Si(100)-(2×1):Cl surface (one Cl per dimer atom) after substitution of F for Cl at 6.8 sites/nm², recoil ejection of F from the surface, outward normal impulse on an outermost fluorine atom bound to 1 surface silicon atom, 1.18 nm² simulation cell at 0 K by r²SCAN molecular dynamics (remark: this method missed its lab check on differences between elements' cohesive energies; from the kinematics of one elastic head-on hit from behind, so not a sputtering threshold) => kinematic minimum of the He ion energy for producing the threshold recoil 11.8 eV, kinematic minimum of the Ne ion energy for producing the threshold recoil 6.79 eV, kinematic minimum of the Ar ion energy for producing the threshold recoil 7.77 eV, kinematic minimum of the Kr ion energy for producing the threshold recoil 11.3 eV, kinematic minimum of the Xe ion energy for producing the threshold recoil 15.4 eV, min. e-beam energy for threshold recoil 55.7 keV
pristine AlN(101̄0), recoil ejection of N from the surface, kick 25° from the outward normal at a random open azimuth to the N atom, which has 3 N-Al bonds to the surface and is outermost, 0.93 nm² cell at 0 K by r²SCAN molecular dynamics (remark: not checked against measurements; from the kinematics of one elastic head-on hit from behind, so not a sputtering threshold) => kinematic minimum of the He ion energy for producing the threshold recoil 14.5 eV, kinematic minimum of the Ne ion energy for producing the threshold recoil 10.4 eV, kinematic minimum of the Ar ion energy for producing the threshold recoil 13.0 eV, kinematic minimum of the Kr ion energy for producing the threshold recoil 20.4 eV, kinematic minimum of the Xe ion energy for producing the threshold recoil 28.8 eV, min. e-beam energy for threshold recoil 60.4 keV
initially bare TiN(100), then modified (N replaced by O: 8.4 per nm²), recoil ejection of O from the surface, T = 0 K, cell area A = 0.71 nm², outward recoil ⊥ surface, O bound to 5 substrate Ti atoms, height −0.18 Å relative to the topmost atom by r²SCAN molecular dynamics (remark: not checked against measurements; from the kinematics of one elastic head-on hit from behind, so not a sputtering threshold) => kinematic minimum of the He ion energy for producing the threshold recoil 14.5 eV, kinematic minimum of the Ne ion energy for producing the threshold recoil 9.42 eV, kinematic minimum of the Ar ion energy for producing the threshold recoil 11.4 eV, kinematic minimum of the Kr ion energy for producing the threshold recoil 17.3 eV, kinematic minimum of the Xe ion energy for producing the threshold recoil 24.0 eV, min. e-beam energy for threshold recoil 63.8 keV
chlorinated monoclinic HfO2(-111), with 2.3 terminal Cl and 6.9 bridging Cl per nm², recoil ejection of Cl from the surface, T = 0 K, cell area A = 1.31 nm², outward recoil ⊥ surface, Cl bound to 2 substrate Hf atoms, height −0.69 Å relative to the topmost atom by r²SCAN molecular dynamics (remark: not checked against measurements; from the kinematics of one elastic head-on hit from behind, so not a sputtering threshold) => kinematic minimum of the He ion energy for producing the threshold recoil 17.1 eV, kinematic minimum of the Ne ion energy for producing the threshold recoil 6.73 eV, kinematic minimum of the Ar ion energy for producing the threshold recoil 6.24 eV, kinematic minimum of the Kr ion energy for producing the threshold recoil 7.44 eV, kinematic minimum of the Xe ion energy for producing the threshold recoil 9.29 eV, min. e-beam energy for threshold recoil 92.2 keV
amorphous SiO2 with 4.1 Si-CH3 per nm², recoil ejection of H from the surface, outward normal impulse on an outermost hydrogen atom bound to 1 surface carbon atom, 1.45 nm² simulation cell at 0 K by r²SCAN molecular dynamics (remark: not checked against measurements; a learned potential made the glass; from the kinematics of one elastic head-on hit from behind, so not a sputtering threshold) => kinematic minimum of the He ion energy for producing the threshold recoil 7.71 eV, kinematic minimum of the Ne ion energy for producing the threshold recoil 27.3 eV, kinematic minimum of the Ar ion energy for producing the threshold recoil 51.6 eV, kinematic minimum of the Kr ion energy for producing the threshold recoil 105 eV, kinematic minimum of the Xe ion energy for producing the threshold recoil 164 eV, min. e-beam energy for threshold recoil 2.27 keV
copper (111) (clean starting surface, added chlorine coverage 1.5 nm⁻²), recoil ejection of Cl from the surface, topmost Cl, bonded to 3 Cu atoms of the slab, initial velocity along the outward normal, 0.66 nm² supercell, T = 0 K by r²SCAN molecular dynamics (remark: this method missed its lab check on differences between elements' cohesive energies; from the kinematics of one elastic head-on hit from behind, so not a sputtering threshold) => kinematic minimum of the He ion energy for producing the threshold recoil 9.80 eV, kinematic minimum of the Ne ion energy for producing the threshold recoil 3.86 eV, kinematic minimum of the Ar ion energy for producing the threshold recoil 3.59 eV, kinematic minimum of the Kr ion energy for producing the threshold recoil 4.28 eV, kinematic minimum of the Xe ion energy for producing the threshold recoil 5.34 eV, min. e-beam energy for threshold recoil 54.8 keV
pristine TaC(100), recoil ejection of C from the surface, topmost C, bonded to 5 Ta atoms of the slab, initial velocity along the outward normal, 0.79 nm² supercell, T = 0 K by r²SCAN molecular dynamics (remark: not checked against measurements; from the kinematics of one elastic head-on hit from behind, so not a sputtering threshold) => kinematic minimum of the He ion energy for producing the threshold recoil 11.9 eV, kinematic minimum of the Ne ion energy for producing the threshold recoil 9.58 eV, kinematic minimum of the Ar ion energy for producing the threshold recoil 12.6 eV, kinematic minimum of the Kr ion energy for producing the threshold recoil 20.4 eV, kinematic minimum of the Xe ion energy for producing the threshold recoil 29.2 eV, min. e-beam energy for threshold recoil 46.9 keV
Si₀.₅Ge₀.₅(100)-(2×1):H surface (initially one H per dimer atom) with HF added at a coverage of 1.6 nm⁻², recoil ejection of F from the surface, F knocked outward at 0° to the surface normal, starting 0.23 Å below the highest atom, 1 F-Si bond to the substrate, 1.22 nm² supercell at 0 K by r²SCAN molecular dynamics (remark: not checked against measurements; from the kinematics of one elastic head-on hit from behind, so not a sputtering threshold) => kinematic minimum of the He ion energy for producing the threshold recoil 13.5 eV, kinematic minimum of the Ne ion energy for producing the threshold recoil 7.75 eV, kinematic minimum of the Ar ion energy for producing the threshold recoil 8.86 eV, kinematic minimum of the Kr ion energy for producing the threshold recoil 12.8 eV, kinematic minimum of the Xe ion energy for producing the threshold recoil 17.5 eV, min. e-beam energy for threshold recoil 63.1 keV
β-Si3N4(0001) with 6.0 NH2 and 6.0 NH per nm², then modified (added HCl: 0.7 per nm²), recoil ejection of Cl from the surface, kick along the outward normal to the Cl atom, which has no covalent bonds to the surface and is outermost, 1.50 nm² cell at 0 K by r²SCAN molecular dynamics (remark: not checked against measurements; it's an ion on the surface but leaves neutral, so this includes moving an electron; from the kinematics of one elastic head-on hit from behind, so not a sputtering threshold) => kinematic minimum of the He ion energy for producing the threshold recoil 15.5 eV, kinematic minimum of the Ne ion energy for producing the threshold recoil 6.13 eV, kinematic minimum of the Ar ion energy for producing the threshold recoil 5.69 eV, kinematic minimum of the Kr ion energy for producing the threshold recoil 6.79 eV, kinematic minimum of the Xe ion energy for producing the threshold recoil 8.47 eV, min. e-beam energy for threshold recoil 84.6 keV